Computed values

r2SCAN on r2SCAN+rVV10 geometries run on freestanding HfO2 membrane with (-101) faces and 8 cation layers, derived from the monoclinic P21/c polymorph, 1 O replaced by NH on each surface per 35 Å² cell (remark: not checked against measurements; sensitive to the arrangement of H) finished: absolute difference in E_vac between the top and bottom surfaces = 0.00 eV
HSE06-D3(BJ)//r2SCAN+rVV10 with a ωB97M-V cluster correction run on (101) surface of α-cristobalite SiO2 with a single-silanol density of 4.9 nm⁻², etch step (*CH2)(*O)2SiF + HF(g) + NH3(g) → (*CH2)(*O)SiF2 + *OH + NH3(g) (HF breaking the Si-O back bond, with NH3 as the proton's relay; CH2 in place of one of the site's O neighbours), 1.63 nm² surface cell (remark: not checked against measurements) finished: ΔE (separated reactants → separated products) = 0.22 eV, reaction energy ΔEr (free reactants to adsorbed products, desorption excluded) = -0.36 eV
hybrid DFT (HSE06) run on IGZO (InGaZnO4) (No. 10), tungsten dopant on an indium site neighboring interstitial oxygen (W_In–O_i), cation-ordered cell, minimum-energy defect configuration for every charge state (remark: not checked against measurements) finished: ΔV_rel (q = +1, EF = EV) = 9.7 Å3, relaxation volume for q = +1, EF at the CBM = 13.4 Å3, dΔE_f/dε for (001) in-plane biaxial strain (positive in tension), q = +1, εF = 0 at the VBM = 59 meV/%, ∂E_form/∂ε for [100] uniaxial loading with free lateral relaxation, tensile strain positive, charge +1, Fermi energy at the VBM = -56 meV/%
PBE0-D3(BJ)/SMD//B3LYP-D4 run on aqueous oxidation of the Si-Si bond of Si(SiH3)2(OH)-SiH3 (a cluster model of silicon) by H2O2 with H3O⁺, microsolvated by 3 additional waters, 1 M etchant with its components preassociated, oxidation in a single step (remark: this method missed its lab check; the change with temperature is unreliable) finished: log10 of the per-bond transition state theory rate in s⁻¹ at 80 °C with 1 M preformed etchant complex = -3.7
transition-state theory on rev-vdW-DF2//r2SCAN+rVV10 run on H-terminated 4H-SiC(0001) (one H per surface Si atom), reaction Mo(CO)6 → Mo(CO)5* + CO, cell footprint 0.98 nm², gas pressure set to 10 Pa (remark: not checked against measurements; on the hexagonally stacked one of this polytype's two terraces) finished: Arrhenius desorption energy E_des of the gaseous product, T = 250 °C = 0.06 eV, lg(k_des/s⁻¹) for gaseous product desorption, T = 250 °C = 12.9
harmonic transition-state theory on r2SCAN+rVV10//rev-vdW-DF2 run on splitting of surface-bound N2H4 into surface-bound NH2NH and H on the molybdenum (110) surface already carrying 2.3 cyclopentadienyl ligands per square nanometer, surface cell area 1.75 nm² (remark: the same calculation in rev-vdW-DF2 missed its lab check on clean surfaces' barriers; the barrier may be too high, as the path starts above the reactants' lowest state) finished: log10 of the forward rate coefficient in s⁻¹ at 200 °C = 8.0, log10 of the forward rate coefficient in s⁻¹ at 300 °C = 8.8, log10 of the forward rate coefficient in s⁻¹ at 400 °C = 9.4, log10 of the backward rate constant in site⁻¹ s⁻¹ at 300 °C and unit coverages = -5.7
transition-state theory on optB88-vdW//r2SCAN+rVV10 run on Ru(0001) (clean surface), tetrakis(ethylmethylamido)hafnium adsorbed on a full inhibitor layer of trimethoxy(propyl)silane (bound by Si(nPr)(OMe)3 → SiC6H15O3* + ½ H2; 1.9 per nm²), 1.57 nm² supercell (remark: not checked against measurements; with estimated vibrations) finished: Arrhenius parameter Ea of molecular desorption at 250 °C = 1.04 eV, log10 k_des (k_des in s⁻¹) for desorption of the intact molecule at 150 °C = 8.0, log10 k_des (k_des in s⁻¹) for desorption of the intact molecule at 250 °C = 10.4, log10 k_des (k_des in s⁻¹) for desorption of the intact molecule at 350 °C = 12.0
collision theory for hard spheres 5 Å across run on gas-phase oxidative addition IrCp(CO) + SiH4 → IrH(SiH3)Cp(CO) (remark: not checked against measurements; no saddle was found, and the real rate may be far lower; one step's saddle wasn't found in DFT; needs a change of spin, so may be far slower; may be far slower at low pressure) finished: upper limit on log10 of the high-pressure limiting rate coefficient in cm³ molecule⁻¹ s⁻¹ for the singlet channel at 100 °C = -9.4, upper limit on log10 of the high-pressure limiting rate coefficient in cm³ molecule⁻¹ s⁻¹ for the singlet channel at 200 °C = -9.3, upper limit on log10 of the high-pressure limiting rate coefficient in cm³ molecule⁻¹ s⁻¹ for the singlet channel at 300 °C = -9.3, upper limit on log10 of the high-pressure limiting rate coefficient in cm³ molecule⁻¹ s⁻¹ for the singlet channel at 400 °C = -9.3
DFT (r2SCAN) run on a-In-Zn-O (cation ratio In:Zn = 1:5), Zn atom (bonded to 4 O; 3.00 Å from the defect) at interstitial H (charge -1; as H on metal; nearest metals Zn at 1.7 Å, Zn at 1.7 Å, In at 2.7 Å, In at 3.0 Å and Zn at 3.0 Å) (remark: not checked against measurements; a learned potential made the glass; usually not the lowest form at this charge; without the cell's charged background, about 0.2 eV higher per unit of positive charge; with the core hole its sign may differ) finished: Zn 1s BE shift (initial state only) vs. mean Zn BE of the defect-free film = -0.47 eV, initial-state Zn 1s core-level binding energy shift relative to the same atom in the defect-free structure = -0.06 eV
r2SCAN+rVV10 run on organosilicate glass (SiCOH) with 25% of its bridges as Si-CH2-Si (Si32C16O48H32 model), one NH3 molecule, saddle-point configuration at the limiting constriction of one cell, centered 1.92 Å from the nearest atom of the unperturbed glass matrix, minimum contact distance 1.93 Å (H to H) (remark: the glass is a bond-switching model; a lower path may be missing; the top is approximate, as no saddle converged) finished: 7th highest harmonic frequency from the guest-only partial Hessian = 740 cm⁻¹, 8th highest harmonic frequency from the guest-only partial Hessian = 720 cm⁻¹, 9th highest harmonic frequency from the guest-only partial Hessian = 360 cm⁻¹, 10th highest harmonic frequency from the guest-only partial Hessian = 270 cm⁻¹, 11th highest harmonic frequency from the guest-only partial Hessian = 240 cm⁻¹
rev-vdW-DF2 run on one Ag atom on free-standing monolayer 1H-TaS2 with two S vacancies, one in each face and as close as they can be (remark: not checked against measurements; assumes that the spin changes freely) finished: energy barrier for passing through the monolayer from the landing site = 1.68 eV
r2SCAN with half a core hole run on amorphous oxide with a metal composition of In:Ga:Zn = 3:1:2, O atom (neighbours Ga at 1.87 Å (which has 4 O), In at 2.17 Å (5 O), In at 2.21 Å (6 O); 2.96 Å from the defect) at an O vacancy (charge 0; the missing O was bonded to 1 In, 1 Ga and 2 Zn; nearest metals Ga at 1.7 Å, Zn at 1.8 Å, Zn at 1.9 Å, In at 2.6 Å and Ga at 3.3 Å), 1 eV line broadening, absolute energy scale set by the measured peak of ZnO (remark: not checked against measurements; a learned potential made the glass) finished: O K-edge XAS peak cross-section (1st of 3 peaks) = 0.95 Mb, O K-edge absorption cross section at the 2nd of 3 peaks = 1.04 Mb, O K-edge absorption cross section at the 3rd of 3 peaks = 0.43 Mb
optB88-vdW//r2SCAN+rVV10 run on a-Al2O3 with an OH site density of 7.2 sites/nm², reaction [C6H6N]* + Mo(MeCp)(CO)2(NO) → [C6H6N]Mo(MeCp)(CO)(NO)* + CO (Mo(MeCp)(CO)2(NO) = dicarbonyl(methylcyclopentadienyl)(nitrosyl)molybdenum) at a full inhibitor layer of aniline (bound by aniline + OH* → C6H6N* + H2O; 4.5 per nm²), 1.11 nm² supercell (remark: not checked against measurements; from a constrained structure, not a true saddle; one patch of a glass that a learned potential made; the slab has a lower form) finished: apparent activation energy relative to the separated reactants = 4.06 eV, activation barrier from the adsorbed state = 4.82 eV
RPBE//r2SCAN+rVV10 run on otherwise H-covered Si(001)-2×1 with rebonded SB steps, reaction GeCl2(g) → GeCl2* (addition to dangling bonds; the Ge atom bridges the two sites) at the two atoms of the upper terrace's last dimer (bare Si and bare Si), 4.73 nm² cell (remark: r2SCAN+rVV10 missed its lab check on barriers; a lower path may exist) finished: activation energy from the adsorbed state = 0.12 eV, TS energy vs. separated reactants = -0.45 eV, backward reaction barrier = 0.69 eV
DFT (r2SCAN) run on amorphous Ga2O3 (a-Ga2O3), Ga atom (bonded to 4 O; 3.43 Å from the defect) at interstitial H (charge -1; as a hydroxyl; nearest metals Ga at 2.4 Å, Ga at 2.7 Å, Ga at 2.8 Å, Ga at 2.9 Å and Ga at 3.1 Å) (remark: such values missed their lab check; a learned potential made the glass; metals trap two of the electrons, and in HSE06 such forms are almost never as stable as charge +1) finished: ⁷¹Ga quadrupole coupling C_Q (eQV_zz/h) = 22.8 MHz, quadrupole asymmetry parameter η = 0.09
RPBE//rev-vdW-DF2 run on the reaction TaBr2* → TaBr* + Br* on N-terminated ε-TaN(10-11) finished: activation energy (Ea) relative to the adsorbed reactant state = 0.10 eV
PBEsol ΔSCF on r2SCAN+rVV10 geometries run on bare Cu(111), surface Cu atom (bonded to 9 Cu, and to C of the adsorbate; 0.1 Å above the adsorbate-free surface's top heavy atom; one of 3 alike) beside intact adsorbed CH2, coverage 1.14 per nm² finished: copper 2p3/2 electron binding energy below the Fermi level after calibration against a single experimental peak = 932.74 eV, Cu 2p3/2 chemical shift referenced to the substrate's own Cu 2p3/2 line = -0.07 eV
transition-state theory on rev-vdW-DF2//r2SCAN+rVV10 run on amorphous Si3N4 with 4.3 NH2 and 4.3 NH per nm², carrying the product of RuO4 → RuO4* (with new covalent bonds), H2 adsorbed, 1.16 nm² supercell (remark: not checked against measurements; one patch of a glass that a learned potential made; the precursor's own reaction is doubtful; the slab has a lower form) finished: log10 k_des (k_des in s⁻¹) for desorption of the intact molecule at 250 °C = 13.0, log10 k_des (k_des in s⁻¹) for desorption of the intact molecule at 350 °C = 13.0, log10 k_des (k_des in s⁻¹) for desorption of the intact molecule at 450 °C = 12.9
hybrid DFT (HSE06) run on C3≡Si• dangling bond near the SiO2/4H-SiC(11-20) interface, 0.8 Å into the 4H-SiC from interface 2, total charge +1, reaction: Si-H → bare Si + H in a nearby bond (remark: one path at one site in one model; this method missed its lab check) finished: activation energy for the reverse reaction, Ea,r = 0.35 eV
r2SCAN+rVV10 run on non-crystalline Y2Si2O7, reaction Y-O + H2O → Y-OH + H-O of one molecule with one Y-O bond, at one 2.32 Å bond picked for a low transition state, with the attacked Y bonded to 8 O, and the leaving O to 1 Si and 2 Y at angles of 100° and 163° to the bond, in the product (remark: a learned potential made the glass; other bonds change too; the attacked bond doesn't fully break) finished: interatomic distance from the attacked Y center to the leaving-group O = 2.56 Å, Y–O_mol distance at the attacked Y = 2.19 Å, d(O_molecule–H_transferred) = 2.58 Å, distance of the transferred hydrogen atom from the leaving oxygen atom = 0.98 Å
CCSD(T)//PBE0-D3(BJ) run on gas-phase reaction BCl(NH2)2 → B(NH2)2 + Cl (remark: not checked against measurements) finished: bond dissociation enthalpy (BDE) at 298 K = 512.4 kJ mol⁻¹
RPBE on rescaled PBEsol geometries run on cobalt (Co) (No. 194), freestanding (0001) thin film (t = 2.97 nm), 15 atomic layers thick, [11-20] transport direction, T = 300 K (remark: not checked against measurements) finished: width-normalized ballistic conductance at ΔEF = -0.2 eV = 40.5 G₀/nm, width-normalized ballistic conductance at ΔEF = -0.1 eV = 41.0 G₀/nm, width-normalized ballistic conductance at ΔEF = +0.1 eV = 43.3 G₀/nm, width-normalized ballistic conductance at ΔEF = +0.2 eV = 45.6 G₀/nm